Calculations on CaLaPd2As2 (P-3m1, trigonal) (-1.5% equibiaxial strain in (0001)) with DFT-r2SCAN yield a mean density of states in a window of roughly ±0.2 eV centred on EF of 0.224 states/eV per atom, a strain energy of 8.001 meV atom⁻¹ and an avg. in-plane stress (+ = tension) of -3.965 GPa.

Calculations on RuIr7 (Fm-3m) with WC yield a mean density of states in a window of roughly ±0.2 eV centred on EF of 0.984 states/eV per atom.